Simulation summary

Task: estimate the DFT (LDA) result for w-ZnO with 2.08% Ge and 2.08% compensating vacancies on the cation sublattice (zero stress, single Zn46GeO48 SQS, homogeneous polarization switching via the nonpolar h-BN-like phase) (remark: not checked against measurements).
Answer: barrier height for polarization switching 106.1 meV per formula unit, total energy change on polarization reversal with the dopant configuration frozen 0.0 meV per formula unit and Ps along c (ΔP/2) 87.9 μC cm⁻²

Task: estimate the DFT-r2SCAN result for Hf0.5Zr0.5O2 (polar orthorhombic, No. 29) doped with Sc and W on 6.25% and 3.12% of the cation sites respectively (0 GPa, one Zr15Hf14Sc2WO64 quasirandom supercell, lowest of the unconstrained ferroelectric switching paths found, 32 formula units) (remark: not checked against measurements).
Answer: barrier height for polarization switching 41.6 meV per formula unit

Task: estimate the HSE06 on r2SCAN+rVV10 geometries result for charge-compensated La/Gd co-doped polar orthorhombic Hf0.5Zr0.5O2 (Pca2_1) with La on 3.12% and Gd on 3.12% of cation sites and vacancies on 1.56% of O sites (stress-free cell, one SQS of composition Hf15Zr15LaGdO63, uniform +P to -P reversal, polar ↔ spacer layers) (remark: not checked against measurements).
Answer: barrier height for polarization switching 48.2 meV per formula unit

Task: estimate the HSE06 on r2SCAN+rVV10 geometries result for Al0.67Sc0.33N (wurtzite), Zn content 2.08% and Ti content 2.08% of cation sites (zero stress, single Al30Sc16TiZnN48 SQS, homogeneous polarization switching via the nonpolar h-BN-like phase) (remark: not checked against measurements).
Answer: barrier height for polarization switching 70.1 meV per formula unit

Task: estimate the DFT (LDA) result for Pca2₁ HfO2 with 6.25% Sc on cation sites, compensated by vacancies on 1.56% of O sites ((001) film with εxx = εyy = +1% in the film plane, one Hf30Sc2O63 SQS supercell, homogeneous reversal via space group Pbcm, O atoms traversing the cation planes) (remark: not checked against measurements).
Answer: barrier height for polarization switching 162.3 meV per formula unit, total energy change on polarization reversal with the dopant configuration frozen 1.8 meV per formula unit and Ps along c (ΔP/2) 67.2 μC cm⁻²

Task: estimate the HSE06 on r2SCAN+rVV10 geometries result for Hf0.5Zr0.5O2 (polar orthorhombic, No. 29) doped with Al on 6.25% of cation sites and F on 3.12% of anion sites (stress-free cell, one SQS of composition Hf15Zr15Al2O62F2, uniform +P to -P reversal, polar ↔ spacer layers) (remark: not checked against measurements; may be too low, as this method's own top may lie elsewhere; another path to the same state is lower).
Answer: barrier height for polarization switching 29.9 meV per formula unit

Q: What does r2SCAN+rVV10 give for AlN (wurtzite), Sr content 4.17% and Si content 4.17% of cation sites (0 GPa, one Al44Sr2Si2N48 quasirandom supercell, lowest of the unconstrained ferroelectric switching paths found, 48 formula units) (remark: not checked against measurements)?
A: The barrier height for polarization switching is 90.2 meV per formula unit.

Q: What does DFT (LDA) give for wurtzite ZnO with La on 4.17% of the cation sites and compensating vacancies on 2.08% of the cation sites (stress-free, one quasi-random Zn45La2O48 cell, uniform polarization reversal through the layered hexagonal structure) (remark: not checked against measurements)?
A: The barrier height for polarization switching is 129.4 meV per formula unit, the total energy change on polarization reversal with the dopant configuration frozen is 0.3 meV per formula unit and the Ps along c (ΔP/2) is 87.7 μC cm⁻².

Q: What does DFT-r2SCAN give for Hf0.5Zr0.5O2 (polar orthorhombic, No. 29) doped with Mg and Nb on 6.25% and 12.5% of the cation sites respectively (stress-free, single Hf13Zr13Nb4Mg2O64 special quasirandom structure, collective polarization reversal through the Pbcm intermediate with oxygen crossing the cation planes) (remark: not checked against measurements)?
A: The barrier height for polarization switching is 155.8 meV per formula unit, the total energy change on polarization reversal with the dopant configuration frozen is 4.4 meV per formula unit and the Ps along c (ΔP/2) is 71.2 μC cm⁻².

Q: What does r2SCAN+rVV10 give for GaN (wurtzite), Li content 12.5% and Ta content 12.5% of cation sites (0 GPa, one Ga36Li6Ta6N48 quasirandom supercell, lowest of the unconstrained ferroelectric switching paths found, 48 formula units) (remark: not checked against measurements)?
A: The barrier height for polarization switching is 64.8 meV per formula unit.

Task: estimate the DFT (LDA) result for Pca2₁ Hf0.5Zr0.5O2 with 3.12% Zn on cation sites, compensated by vacancies on 1.56% of O sites (uniform switching with polar-spacer interchange, (111) film, ε_biax = -2%, one quasirandom Zr16Hf15ZnO63 cell) (remark: not checked against measurements).
Answer: barrier height for polarization switching 47.2 meV per formula unit, total energy change on polarization reversal with the dopant configuration frozen 28.1 meV per formula unit and Ps along c (ΔP/2) 56.4 μC cm⁻²

Q: What does r2SCAN+rVV10 give for wurtzite GaN with In on 8.33% of the cation sites ((0001) film at -1% biaxial strain, one quasi-random Ga44In4N48 cell, uniform polarization reversal through the layered hexagonal structure) (remark: not checked against measurements)?
A: The barrier height for polarization switching is 620.3 meV per formula unit, the total energy change on polarization reversal with the dopant configuration frozen is 0.0 meV per formula unit and the Ps along c (ΔP/2) is 135.5 μC cm⁻².

Task: estimate the DFT (LDA) result for AlN (wurtzite), Zn content 16.7% and Hf content 16.7% of cation sites ((0001) layer, -2% biaxial strain, one quasi-random Al32Zn8Hf8N48 structure, lowest polarization-inversion path found with no constraint on the path, 48 formula units) (remark: not checked against measurements).
Answer: barrier height for polarization switching 74.5 meV per formula unit

Q: What does HSE06 on r2SCAN+rVV10 geometries give for Pca2₁ HfO2 with 6.25% Pr on cation sites, compensated by vacancies on 1.56% of O sites (stress-free cell, one SQS of composition Hf30Pr2O63, uniform +P to -P reversal, polar ↔ spacer layers) (remark: not checked against measurements; may be too low, as this method's own top may lie elsewhere; another path to the same state is lower)?
A: The barrier height for polarization switching is 47.1 meV per formula unit.

Task: estimate the r2SCAN+rVV10 result for ZrO2 (polar orthorhombic, No. 29) doped with Y and W on 6.25% and 3.12% of the cation sites respectively (no applied stress, one quasirandom Zr29Y2WO64 supercell, single-domain homogeneous reversal by way of the T phase (P4_2/nmc)) (remark: not checked against measurements).
Answer: barrier height for polarization switching 31.5 meV per formula unit, total energy change on polarization reversal with the dopant configuration frozen -5.7 meV per formula unit and Ps along c (ΔP/2) 52.5 μC cm⁻²

Task: estimate the DFT-r2SCAN result for AlN (wurtzite), Sr content 4.17% and Hf content 4.17% of cation sites (zero stress, single Al44Sr2Hf2N48 SQS, homogeneous polarization switching via the nonpolar h-BN-like phase) (remark: not checked against measurements).
Answer: barrier height for polarization switching 248.2 meV per formula unit, total energy change on polarization reversal with the dopant configuration frozen 12.4 meV per formula unit and Ps along c (ΔP/2) 128.1 μC cm⁻²